We ran LDA on ordered Sc0.75In0.25N in Pmmn and found that its theoretical widest gap in the density of states around E_F is 0.471 eV and its theoretical E_gap (HOMO-LUMO) is 0.471 eV.

We ran PBEsol on a neutral O interstitial in Mo3Zn in Pm-3n (32-atom cell) and found that its density of electronic states g(E) within roughly 0.4 eV on either side of the Fermi level is 0.654 states/eV per atom.

When YScIn2N4(1 0 0) in I-4m2 (d_slab = 11.8 Å) is calculated with N12-SX, the electron affinity (EA) is 2.34 eV.

We ran HSE06 on W substituting for Hf in ordered HfAs0.5P0.5 in R-3m (1 out of 32) and found that its density of electronic states g(E) within roughly 0.4 eV on either side of the Fermi level is 0.316 states/eV per atom.